First-principles data

PBEsol predicts that MnFePtNi (space group Pmmm) (-1.6% biaxial strain in the (001) plane) has a longest Pt bond length in the first coordination shell of 2.596 Å and an out-of-plane strain normal to (001) of 1.571 %. PBE gives ZrTiPt2Si4 (space group Pm) (-0.75% biaxial strain in the (010) plane) a longest Pt bond length in the first coordination shell of 2.711 Å and an out-of-plane strain normal to (010) of 0.839 %. PBE+D3(BJ) gives monoclinic HfPtSe4 (space group No. 10) (under 8 GPa) a longest Pt bond length in the first coordination shell of 2.616 Å and a volume change of -13.20 %. PBE gives monoclinic PdPtCo2O4 (space group No. 12) (+1% [001] uniaxial strain) a longest Pt bond length in the first coordination shell of 2.003 Å and an average Poisson strain of -0.235 %. LDA predicts that monoclinic Pt3PdGeSi3 (space group No. 6) (+1% [100] uniaxial strain) has a longest Pt bond length in the first coordination shell of 2.975 Å and an average Poisson strain of -0.362 %. PBEsol predicts that Fe2CoPtNi4 (space group Pmmm) has a longest Pt bond length in the first coordination shell of 2.583 Å. PBE gives monoclinic PtNi3Si4 (space group No. 6) (under 2.5 GPa) a longest Pt bond length in the first coordination shell of 2.777 Å and a volume change of -1.437 %. PBE gives Pt2GeSi (space group Pmc21) (-0.75% biaxial strain in the (001) plane) a longest Pt bond length in the first coordination shell of 3.006 Å and an out-of-plane strain normal to (001) of 0.821 %. PBE gives monoclinic MnPt3O8 (space group No. 12) ((001)-plane biaxial strain: -0.75%) a longest Pt bond length in the first coordination shell of 2.034 Å and an out-of-plane strain normal to (001) of 0.909 %. PBEsol predicts that FePtPd2Ni4 (space group Pmm2) (+0.5% biaxial strain in the (010) plane) has a longest Pt bond length in the first coordination shell of 2.735 Å and an out-of-plane strain normal to (010) of -0.589 %. LDA gives monoclinic TiPtNi2Si4 (space group No. 6) (under 15 GPa) a longest Pt bond length in the first coordination shell of 2.947 Å and a volume change of -8.167 %. PBE+D3(BJ) gives HfPtSe2Te2 (space group Pm) (-4.5% biaxial strain in the (100) plane) a longest Pt bond length in the first coordination shell of 2.782 Å and an out-of-plane strain normal to (100) of 5.366 %.